Q: What does PBEsol give for Nb3Au [P4/nmm]?
A: The magnetization M is 0.00 μB per atom.

Q: What does r2SCAN give for β1-Cu$_3$Al [Fm$\bar{3}$m, #225]?
A: The volume per atom is 12.1 Å^3/atom.

Q: What does r2SCAN give for Cr$_2$W$_{10}$N$_{13}$ [P4/mbm, #127]?
A: The rigidity modulus is 218 GPa and the elastic modulus (E) is 538 GPa.

Task: estimate the r²SCAN+rVV10 result for BaSm$_2$ZnSe$_5$ [I4/mcm, #140].
Answer: rigidity modulus 32 GPa and elastic modulus (E) 81 GPa

Task: estimate the PBEsol result for Hf3NbN4 [I4/mmm].
Answer: rigidity modulus 162 GPa and elastic modulus (E) 411 GPa

Q: What does HSE06 give for Mg$_{38}$GeO$_{40}$ [P2/m, #10]?
A: The magnetization M is 0.00 μB per atom.

In the lab, CoSe (P63/mmc) shows a cohesive energy of 721 kJ/mol (heats of formation). In the lab, CoSe (phase not stated) shows a density of 7.65 g/cm³ (hexagonal).
Task: estimate the r2SCAN result for CoSe [R3m, #160].
Answer: D$_{calc}$ 7.22 g cm⁻³, energy relative to competing phases 135 meV per atom, E$_{coh}$ per atom 3.79 eV atom⁻¹ and total DOS at the Fermi energy 0.73 per eV per atom

Q: What does r2SCAN give for La$_2$GeSi [P2$_1$/m, #11]?
A: The bulk modulus is 69 GPa.

Q: What does the study of adsorption in HSE06 (starting from r²SCAN's structures) give for the (0001) facet of CdMnTeO$_6$ [P312, #149]?
A: The energy of adsorption of H$_2$O from the Heyd–Scuseria–Ernzerhof (HSE06) functional is -0.98 eV, the energy of adsorption of NH$_3$ from the Heyd–Scuseria–Ernzerhof (HSE06) functional is -1.19 eV and the H$_2$O adsorption energy minus NH$_3$ adsorption energy with the HSE06 hybrid functional is 0.20 eV.

Q: What does r²SCAN+rVV10 give for Al$_2$SnSe$_4$ [Cccm, #66]?
A: The calculated bandgap is 2.02 eV.

Q: What does r2SCAN give for MgWSiN$_4$ [R3, #146]?
A: The rigidity modulus is 56 GPa and the elastic modulus (E) is 149 GPa.

Q: What does r²SCAN+rVV10 give for BeCdSi$_2$As$_4$ [I$\bar{4}$, #82]?
A: The magnetization M is 0.00 μB per atom.